{"compound": "Ag6GeO4(SeO4)", "space_group": "I41/amd", "method": "HSE06", "computed band gap [eV]": 0.72}
{"compound": "GaNaK₂As₂", "space_group": "Ibam", "method": "HSE06", "computed band gap [eV]": 1.70}
{"compound": "V₁₆SnSi₇O₅₆", "space_group": "R-3", "method": "r2SCAN", "computed band gap [eV]": 2.74}
{"compound": "RbBO2", "space_group": "R-3c", "method": "HSE06", "computed band gap [eV]": 5.73}
{"compound": "ordered RbSe₀.₅S₀.₅", "space_group": "P31m", "method": "r²SCAN+rVV10", "computed band gap [eV]": 1.49}
{"compound": "CoCaOS", "space_group": "P6₃mc", "method": "HSE06", "computed band gap [eV]": 3.30}
{"compound": "Sn₇FeMg₈Cu₁₆Te₃₂", "space_group": "I-42m", "method": "r²SCAN+rVV10", "computed band gap [eV]": 0.00}
{"compound": "alpha-gallium oxyhydroxide", "space_group": "Pnma", "method": "HSE06", "computed band gap [eV]": 5.56, "experiment": "GaO(OH) (α, Pnma): optical gap = 5.27 eV (direct allowed transition, sol-gel dip-coated film on quartz, UV-VIS absorption)"}
{"compound": "SrP₃", "space_group": "C2/m", "method": "HSE06", "computed band gap [eV]": 0.96}
{"compound": "V₂₄MgSr₁₁O₇₂", "space_group": "Pm", "method": "HSE06", "computed band gap [eV]": 4.23}
{"compound": "Mg6HfS8", "space_group": "Fm-3m", "method": "HSE06", "computed band gap [eV]": 3.38}
{"compound": "Ca2Ti3O8", "space_group": "C2/m", "method": "an optimally tuned hybrid", "computed band gap [eV]": 5.05}